Computed values

Task: estimate the DFT-HSE06 result for Cd3HgSeTe3 (Cm).
Answer: calculated direct gap E$_g$,dir 0.794 eV